Sr-terminated strontium zirconate (101) with a titanium aluminide (101) overlayer
functional: r²SCAN+rVV10
interfacial distance: 2.46 Å

dinickel boride (101) with a scandium trialuminide (111) overlayer
functional: r²SCAN+rVV10
interfacial distance: 1.62 Å

barium oxide (001) with a ruthenium (0001) overlayer
functional: r²SCAN+rVV10
interfacial distance: 2.29 Å

RuAl(110) on Mo-ended SrMoO3(001) (cubic perovskite structure)
functional: r²SCAN+rVV10
interfacial distance: 2.15 Å

Ti-terminated lead titanate (100) with a lead (001) overlayer
functional: r²SCAN+rVV10
interfacial distance: 2.74 Å

Hf-terminated strontium hafnate (101) with a chromium (110) overlayer
functional: r²SCAN+rVV10
interfacial distance: 2.08 Å

lanthanum oxide (0001) with a titanium nitride (001) overlayer
functional: r²SCAN+rVV10
interfacial distance: 2.10 Å

yttrium orthoaluminate (100) with an aluminum (111) overlayer
functional: r²SCAN+rVV10
interfacial distance: 2.04 Å

diamond-type carbon (001) with a gold (111) overlayer
functional: r²SCAN+rVV10
interfacial distance: 2.01 Å

Co(0001) on NaTaO3(120) (orthorhombic perovskite structure)
functional: r²SCAN+rVV10
interfacial distance: 1.44 Å

Ca-terminated calcium zirconate (010) with a copper (111) overlayer
functional: r²SCAN+rVV10
interfacial distance: 2.32 Å

niobium carbide (001) with a titanium aluminide (101) overlayer
functional: r²SCAN+rVV10
interfacial distance: 1.58 Å

tetragonal zirconia-type zirconia (001) with a tantalum (110) overlayer
functional: r²SCAN+rVV10
interfacial distance: 1.35 Å

Rh(001) on Y2Si2O7(110) (thortveitite structure)
functional: r²SCAN+rVV10
interfacial distance: 2.10 Å

molybdenum disilicide (101) with a ruthenium aluminide (110) overlayer
functional: r²SCAN+rVV10
interfacial distance: 1.87 Å

corundum-type indium oxide (0001) with a CuAu (101) overlayer
functional: r²SCAN+rVV10
interfacial distance: 2.06 Å

hafnium monosilicide (111) with a titanium aluminide (101) overlayer
functional: r²SCAN+rVV10
interfacial distance: 1.61 Å

tantalum(V) nitride (011) with a palladium (111) overlayer
functional: r²SCAN+rVV10
interfacial distance: 1.21 Å

Rh(111) on V-ended VB2(0001) (aluminium diboride structure)
functional: r²SCAN+rVV10
interfacial distance: 2.09 Å

diamond-type carbon (001) with an AgMg (110) overlayer
functional: r²SCAN+rVV10
interfacial distance: 1.77 Å

yttrium monosilicide (010) with a silver (111) overlayer
functional: r²SCAN+rVV10
interfacial distance: 2.57 Å

corundum-type gallium oxide (112̄0) with a zinc (0001) overlayer
functional: r²SCAN+rVV10
interfacial distance: 2.33 Å

Y(0001) on LiTaO3(10−10) (lithium niobate structure)
functional: r²SCAN+rVV10
interfacial distance: 1.00 Å

niobium disilicide (0001) with a CuPd (110) overlayer
functional: r²SCAN+rVV10
interfacial distance: 2.06 Å

β-gallia-type gallium oxide (100) with a scandium (0001) overlayer
functional: r²SCAN+rVV10
interfacial distance: 1.82 Å

tantalum pentoxide (110) with an antimony (0001) overlayer
functional: r²SCAN+rVV10
interfacial distance: 2.44 Å

YLF (112) with an indium (101) overlayer
functional: r²SCAN+rVV10
interfacial distance: 2.60 Å

TiN(001) on B-ended MgB2(0001) (aluminium diboride structure)
functional: r²SCAN+rVV10
interfacial distance: 2.23 Å

molybdenum dioxide (1̄01) with a titanium nitride (001) overlayer
functional: r²SCAN+rVV10
interfacial distance: 1.99 Å

scandium oxide (110) with a rhodium (001) overlayer
functional: r²SCAN+rVV10
interfacial distance: 1.97 Å

magnesium oxide (001) with a molybdenum (110) overlayer
functional: r²SCAN+rVV10
interfacial distance: 2.60 Å

Cr(110) on KMgF3(110) (cubic perovskite structure)
functional: r²SCAN+rVV10
interfacial distance: 1.86 Å